Calculated properties

| Compound | Symmetry | Case | Functional | Remark | Result |
|---|---|---|---|---|---|
| MgIn2N2 | R-3m | (11-20) surface, 8.3 Å film | GGA-PBE | - | E_vac − E_CBM 4.15 eV |
| BaPbZr2O6 | Pmm2, No. 25 | neutral O vacancy (V_{O}) (6-fold site), 30-atom cell | GGA-PBE | - | calculated width of the largest electronic gap close to EF 2.646 eV; calculated occupied-unoccupied gap 0.199 eV |
| w-BN | P63mc | (10-10) surface, 11.0 Å film | r²SCAN | - | surface formation energy 2.16 J/m² |
| 3R-AgRhO2 | - | substitutional Mn impurity at the Ag site (Mn_{Ag}), 25% Mn | GGA-PBE | - | cell parameter a 3.116 angstrom; c-axis lattice parameter 18.54 angstrom; average distance from the dopant site to its 2 nearest neighbors 1.970 angstrom; change in average atomic volume -1.049 % |
| perovskite RbMnF3 | Pm-3m, No. 221 | substitutional Fe impurity at the Mn site (Fe_{Mn}), 1 in 8 | GGA-PBEsol | doubtful | calculated width of the largest electronic gap close to EF 1.499 eV |
| ordered In0.375Ga0.125Al0.5P0.75As0.25 | Cm, No. 8 | - | mBJ | - | directionally averaged hole effective mass (harmonic mean) 0.327 m0 |
| ordered K2Se0.5Te0.5 | R-3m, No. 166 | (11-20) surface plane, 8.3 Å film | GGA-PBE | - | ionisation energy 3.75 eV |
| MnCoGa2 | I4/mmm, No. 139 | neutral Ga-on-Mn antisite (Ga_{Mn}), 32-atom cell | GGA-PBEsol | - | average outward displacement of the defect's nearest neighbors 0.019 angstrom; max. displacement of host atoms 0.129 angstrom |
| Cd2HgTe3 | P3m1, No. 156 | substitutional Tl impurity at the Hg site (Tl_{Hg}), 1 in 4 | LDA | doubtful: the moment doesn't fit the electron count, so bands are partly filled on this k-mesh | M_tot per cell 0.554 Bohr magnetons; maximum spin magnetic moment on a single atom 0.104 Bohr magnetons |
| PtFeCo5Ni | Immm, No. 71 | - | EAM (force field) | - | mean atomic volume 11.3 Å³/atom |
| L12-ordered Fe3Pt | - | (111) surface plane, 8.6 Å film | LDA (VWN) | doubtful | electronic density of states near the Fermi level (within about 0.2 eV) 1.264 states/eV per atom |
| AcN | P63mc | (10-10) surface, 11.0 Å film | r²SCAN | - | surface formation energy 0.77 J/m² |
| ordered Mg0.25Cd0.5Zn0.25O | P3m1, No. 156 | substitutional La impurity at the Mg site (La_{Mg}), 1 in 4 | PBEsol+D3 | doubtful: it includes the strain energy of another functional's geometry | energy of substitution -1.38 eV |
| ordered In0.8Al0.2P0.4As0.6 | R3m, No. 160 | - | GGA-PBE | - | cell parameter a 4.241 angstrom; c-axis lattice parameter 52.12 angstrom; calculated density 4.744 g/cm³; mean nearest-neighbour distance 2.572 angstrom; shortest interatomic distance d_min 2.474 angstrom |
| sphalerite-type CdSe | - | (110) surface plane, 4.3 Å film | PET-MAD-S 1.6 (machine-learned potential) | - | surface formation energy 0.31 J/m² |
| WMo3 | R-3m | (0001) surface, 4.5 Å film | EAM (force field) | - | surface formation energy 2.94 J/m² |
| ordered MoTe0.5S1.5 | - | 2D sheet | HSE06@PBE | - | E_vac − E_CBM 3.42 eV |
| IrPtGeSi | Pm, No. 6 | substitutional Zn impurity at the Pt site (Zn_{Pt}) (10-fold site), under -1.5% of biaxial strain in the (001) plane (on the ordered crystal's own axes), 12.5% Zn | GGA-PBE | - | electronic density of states near the Fermi level (within about 0.4 eV) 0.227 states/eV per atom |
| RbZn4As3 | P4/mmm, No. 123 | neutral Zn vacancy (V_{Zn}), 32-atom cell | r²SCAN | - | average outward displacement of the defect's nearest neighbors -0.091 angstrom; max. displacement of host atoms 0.178 angstrom |
| ordered In0.5Ga0.5P | R-3m, No. 166 | (11-20) surface plane, 5.6 Å film | GGA-PBEsol | - | work function Φ 4.75 eV |
| ordered GaP0.5Sb0.5 | P3m1, No. 156 | (11-20) surface plane, 6.1 Å film | MACE-MPA-0 (machine-learned potential) | - | surface formation energy 0.39 J/m² |
| ordered CdS0.5Se0.5 | P3m1, No. 156 | (11-20) surface plane, 8.4 Å film | PET-MAD-S 1.6 (machine-learned potential) | - | surface formation energy 0.35 J/m² |
| cubic Na3Bi | - | (110) surface plane, 16.1 Å film | HSE | - | E_vac − E_CBM 3.25 eV |
| RuCoAl4 | R-3m, No. 166 | (11-20) surface plane, 6.1 Å film | GGA-PBEsol | - | surface formation energy 1.64 J/m² |
| LuGa3 | Pm-3m | neutral Ga vacancy, 32-atom cell, Lu-rich | GGA-PBEsol | - | formation energy 0.49 eV |
| GeBiSbSe4 | R3m, No. 160 | 2D sheet, 1 layer | LDA | - | E_form -0.20 eV/atom |
| InScO3 | P63/mmc, No. 194 | neutral O vacancy (V_{O}) (4-fold site), 30-atom cell, from the pure elements | GGA-PBE | doubtful: it includes the strain energy of another functional's geometry | formation energy 4.42 eV |
| TaP | P-6m2, No. 187 | (11-20) surface plane, 8.2 Å film | PET-OMAD-S (machine-learned potential) | - | surface formation energy 2.60 J/m² |
| NaBiSSe | R3m, No. 160 | neutral Bi-on-Se antisite (Bi_{Se}), 28-atom cell | GGA-PBEsol | - | average outward displacement of the defect's nearest neighbors 0.121 angstrom; max. displacement of host atoms 0.279 angstrom |
| MoCoNiCu | I-4m2, No. 119 | - | GGA-PBE | - | mean atomic volume 12.1 Å³/atom |
| ScAlO3 | R3c, No. 161 | substitutional Zr impurity at the Sc site (Zr_{Sc}), 25% Zr | MS2 | - | calculated width of the largest electronic gap close to EF 4.884 eV; calculated occupied-unoccupied gap 0.000 eV |
| zinc-blende GaBi | F-43m, No. 216 | (110) surface plane, 6.7 Å film | GGA-PBE | - | electronic density of states near the Fermi level (within about 0.2 eV) 0.160 states/eV per atom |